First-principles data

Crystal & Symmetry & Functional & Result \\
\hline
Sc-Zr-Ru compound Sc$_2$Zr$_3$Ru$_2$ & C2/m & r²SCAN & elastic tensor component C$_{11}$ 125 GPa; elastic tensor component C$_{12}$ 83.9 GPa; elastic tensor component C$_{13}$ 86.9 GPa; elastic tensor component C$_{22}$ 128 GPa; elastic tensor component C$_{23}$ 84.4 GPa; elastic tensor component C$_{33}$ 147 GPa \\
tantalum vanadium sulfide Ta$_2$VS$_6$ & C2/m & r2SCAN+rVV10 & elastic tensor component C$_{46}$ 26.6 GPa \\
RbLaSiS$_4$ & Pnma & r2SCAN+rVV10 & elastic tensor component C$_{11}$ 46.1 GPa; elastic tensor component C$_{12}$ 11.3 GPa; elastic tensor component C$_{13}$ 15.1 GPa; elastic tensor component C$_{22}$ 66.8 GPa; elastic tensor component C$_{23}$ 17.1 GPa; elastic tensor component C$_{33}$ 43.4 GPa \\
Ti$_3$C$_2$O & C2/m & r²SCAN & elastic tensor component C$_{11}$ 477 GPa; elastic tensor component C$_{12}$ 133 GPa; elastic tensor component C$_{13}$ 132 GPa; elastic tensor component C$_{22}$ 490 GPa; elastic tensor component C$_{23}$ 138 GPa; elastic tensor component C$_{33}$ 475 GPa \\
C$_7$H$_7$NO$_3$ & P-1 & r2SCAN+rVV10 & elastic tensor component C$_{45}$ -0.5 GPa; elastic tensor component C$_{46}$ 1.0 GPa; elastic tensor component C$_{56}$ -3.1 GPa \\
Sb3AsS6 & P21/m & r2SCAN+rVV10 & elastic tensor component C$_{11}$ 35.0 GPa; elastic tensor component C$_{12}$ 21.8 GPa; elastic tensor component C$_{13}$ 21.1 GPa; elastic tensor component C$_{22}$ 90.6 GPa; elastic tensor component C$_{23}$ 14.4 GPa; elastic tensor component C$_{33}$ 25.5 GPa \\
Th-Fe-Al compound ThFe$_2$Al$_{10}$ & Cmcm & r²SCAN & elastic tensor component C$_{44}$ 81.1 GPa; elastic tensor component C$_{55}$ 86.1 GPa; elastic tensor component C$_{66}$ 72.7 GPa \\
Sr-Pd-Bi compound SrPd$_4$Bi$_{12}$ & Im-3 & r2SCAN+rVV10 & elastic tensor component C$_{11}$ 113 GPa; elastic tensor component C$_{12}$ 48.1 GPa; elastic tensor component C$_{44}$ 12.2 GPa \\
SrV6O11 & Cc & r2SCAN+U & elastic tensor component C$_{11}$ 316 GPa; elastic tensor component C$_{12}$ 148 GPa; elastic tensor component C$_{13}$ 118 GPa; elastic tensor component C$_{22}$ 333 GPa; elastic tensor component C$_{23}$ 120 GPa; elastic tensor component C$_{33}$ 306 GPa \\
CrO$_2$Si & P2/c & r2SCAN+U & elastic tensor component C$_{11}$ 374 GPa; elastic tensor component C$_{12}$ 110 GPa; elastic tensor component C$_{13}$ 76.9 GPa; elastic tensor component C$_{22}$ 218 GPa; elastic tensor component C$_{23}$ 81.7 GPa; elastic tensor component C$_{33}$ 275 GPa \\
CaMg(PO4)F & C2/c & r²SCAN & elastic tensor component C$_{44}$ 34.4 GPa; elastic tensor component C$_{55}$ 61.4 GPa; elastic tensor component C$_{66}$ 42.0 GPa; elastic tensor component C$_{15}$ 23.8 GPa; elastic tensor component C$_{25}$ -1.7 GPa; elastic tensor component C$_{35}$ -7.1 GPa \\
Cs6Cr2O7 & P21/c & r2SCAN+U & elastic tensor component C$_{44}$ 17.1 GPa; elastic tensor component C$_{55}$ 11.7 GPa; elastic tensor component C$_{66}$ 14.7 GPa; elastic tensor component C$_{15}$ 3.7 GPa; elastic tensor component C$_{25}$ 0.0 GPa; elastic tensor component C$_{35}$ -1.6 GPa \\
rubidium palladium telluride Rb$_2$PdTe$_2$ & Immm & r2SCAN+rVV10 & elastic tensor component C$_{44}$ 14.0 GPa; elastic tensor component C$_{55}$ 0.5 GPa; elastic tensor component C$_{66}$ 20.3 GPa \\
Ca-Ir-In compound Ca$_2$Ir$_2$In & Immm & r²SCAN & elastic tensor component C$_{44}$ 23.1 GPa; elastic tensor component C$_{55}$ 45.6 GPa; elastic tensor component C$_{66}$ 49.0 GPa \\
lanthanum tin bismuth oxide La$_4$SnBiO & Cmcm & r2SCAN+rVV10 & elastic tensor component C$_{44}$ 24.7 GPa; elastic tensor component C$_{55}$ 29.9 GPa; elastic tensor component C$_{66}$ 25.0 GPa \\
Mn-Al compound Mn$_2$Al$_3$ & P-1 & r²SCAN & elastic tensor component C$_{11}$ 227 GPa; elastic tensor component C$_{12}$ 33.8 GPa; elastic tensor component C$_{13}$ 37.4 GPa; elastic tensor component C$_{22}$ 231 GPa; elastic tensor component C$_{23}$ 19.0 GPa; elastic tensor component C$_{33}$ 229 GPa \\
La2NiPtZn4 & Amm2 & r²SCAN & elastic tensor component C$_{11}$ 100 GPa; elastic tensor component C$_{12}$ 92.6 GPa; elastic tensor component C$_{13}$ 45.9 GPa; elastic tensor component C$_{22}$ 128 GPa; elastic tensor component C$_{23}$ 61.9 GPa; elastic tensor component C$_{33}$ 115 GPa \\
Cu-Ag-Au-Ga compound Cu$_2$AgAu$_2$Ga$_2$ & C2/m & r²SCAN & elastic tensor component C$_{11}$ 178 GPa; elastic tensor component C$_{12}$ 123 GPa; elastic tensor component C$_{13}$ 109 GPa; elastic tensor component C$_{22}$ 109 GPa; elastic tensor component C$_{23}$ 108 GPa; elastic tensor component C$_{33}$ 124 GPa \\
Ba$_2$FeScAsO$_3$ & P4/nmm & r²SCAN & elastic tensor component C$_{11}$ 156 GPa; elastic tensor component C$_{12}$ 66.3 GPa; elastic tensor component C$_{13}$ 53.4 GPa; elastic tensor component C$_{33}$ 112 GPa; elastic tensor component C$_{44}$ 47.0 GPa; elastic tensor component C$_{66}$ 68.4 GPa \\
indium fluoride InF$_2$ & C2/m & r²SCAN & elastic tensor component C$_{11}$ 62.9 GPa; elastic tensor component C$_{12}$ 23.9 GPa; elastic tensor component C$_{13}$ 45.2 GPa; elastic tensor component C$_{22}$ 85.2 GPa; elastic tensor component C$_{23}$ 64.0 GPa; elastic tensor component C$_{33}$ 91.7 GPa \\
Tm-Ni-Pb compound Tm$_5$NiPb$_3$ & P6$_3$/mcm & r²SCAN & elastic tensor component C$_{11}$ 133 GPa; elastic tensor component C$_{12}$ 50.4 GPa; elastic tensor component C$_{13}$ 38.9 GPa; elastic tensor component C$_{33}$ 92.3 GPa; elastic tensor component C$_{44}$ 37.2 GPa \\
C$_{32}$H$_{26}$Mn$_2$N$_4$O$_{10}$ & P-1 & r2SCAN+rVV10 & elastic tensor component C$_{24}$ 1.1 GPa; elastic tensor component C$_{25}$ -3.7 GPa; elastic tensor component C$_{26}$ -7.0 GPa; elastic tensor component C$_{34}$ 0.2 GPa; elastic tensor component C$_{35}$ -2.7 GPa; elastic tensor component C$_{36}$ 0.0 GPa \\
Mg2Ni2Ge3 & C2/m & r²SCAN & elastic tensor component C$_{11}$ 165 GPa; elastic tensor component C$_{12}$ 52.1 GPa; elastic tensor component C$_{13}$ 64.3 GPa; elastic tensor component C$_{22}$ 189 GPa; elastic tensor component C$_{23}$ 90.0 GPa; elastic tensor component C$_{33}$ 158 GPa \\
Ba-Pd-In compound Ba$_3$PdIn & C2/m & r²SCAN & elastic tensor component C$_{46}$ -2.3 GPa \\